First-principles data

formula; theory; remark; result
I4/mmm Sr3Ti2O7(001) on I-42d CuBSe2(101); r2SCAN+rVV10 with HSE06 band edges; -; "valence band offset (film relative to the substrate) -0.71 eV; conduction band offset (film relative to the substrate) 0.40 eV"
TiN (100) (Fm-3m) grown on YN (100) (Fm-3m); r2SCAN+rVV10; this method failed a lab check: work of separation; interfacial work of separation 1.03 J m⁻²
P21/c Ag2SiS3(001) on P42/mnm Bi2MgO6(100); r2SCAN+rVV10; -; "interfacial work of separation 0.86 J m⁻²; closest atomic contact across the interface 1.59 Å; interfacial dipole energy 0.34 eV"
monolayer WSSe (S side down) on NbC(100); r2SCAN+rVV10; -; "unrelaxed separation energy per unit area 0.665 J m⁻²; equilibrium interlayer distance d_eq 2.984 Å; work function Φ of the contact 3.741 eV; vacuum-level shift ΔE_vac upon sheet adsorption -0.191 eV"
YTe/ZnTe (110) Schottky junction; r2SCAN meta-GGA; -; interfacial energy σ -0.52 J m⁻²
TaN (10-11) (P-62m) grown on Bi4Ge3O12 (110) (I-43d); r2SCAN+rVV10; -; "closest atomic contact across the interface 1.86 Å; interfacial dipole energy -0.33 eV"
largely disordered Cd3Ca on amorphous Al2O3 with 2 O/nm² between them; r2SCAN meta-GGA; a learned potential made the glass; "work function of the separated electrode 3.455 eV; unrelaxed interfacial separation energy per unit area 2.550 J m⁻²"
Pa-3 CoS2(100) on Cmc21 Ca3Ti2O7(100); r2SCAN+rVV10; -; "closest atomic contact across the interface 2.89 Å; interfacial dipole energy 0.58 eV"
Mg2Ge (110) (Fm-3m) grown on InF3 (01-12) (R-3c); r2SCAN+rVV10; -; "interfacial work of separation 1.99 J m⁻²; closest atomic contact across the interface 1.91 Å; interfacial dipole energy -0.86 eV"
P-4m2 AlGaAs2(100) [zincblende (110)] on I-42d CuGaSe2(110); r2SCAN+rVV10 with dielectric-dependent hybrid r2SCAN band edges; not checked against measurements; "valence band offset (film relative to the substrate) 0.05 eV; conduction band offset (film relative to the substrate) 0.58 eV"
Ce(001) on WB(110) (α-MoB structure); r2SCAN+rVV10; -; "interfacial work of separation 3.12 J m⁻²; effective work of adhesion min(W_sep, 2γ_metal) 2.92 J m⁻²; wetting angle θ 0 °; interlayer distance at the interface 2.13 Å"
NbAs (101) (I41md) grown on TiNb3O6 (10-11) (R-3); r2SCAN+rVV10; -; "closest atomic contact across the interface 1.98 Å; interfacial dipole energy 0.36 eV"
LaAl0.5Sc0.5O3/NaNbO3 heterojunction on LaAl0.5Sc0.5O3(001); a dielectric-dependent hybrid+SOC; -; "valence band offset (first layer relative to the second layer) -0.039 eV; computed band gap of the first layer 6.399 eV; computed band gap of the second layer 3.411 eV"
PdCoO2 (01-12) (R-3m)/KO (110) (Cmce); r2SCAN+rVV10 with HSE06 band edges; this method failed a lab check: a barrier's change between two metals on one substrate; "electron injection barrier 2.88 eV; hole injection barrier 1.36 eV"
SnO2 (110) (P42/mnm) with a SnS (100) (Pnma) overlayer; r2SCAN+rVV10 with dielectric-dependent hybrid r2SCAN band edges; this method missed its lab check; "valence band offset (film relative to the substrate) 3.30 eV; conduction band offset (film relative to the substrate) 0.61 eV"
1L SnS2/AuAl2 (111); r2SCAN+rVV10 with HSE06 band edges; "the sheet didn't stay whole; this method failed a lab check: a barrier's change between two contacts, against spectra"; "electron injection barrier 0.368 eV; hole injection barrier 2.096 eV"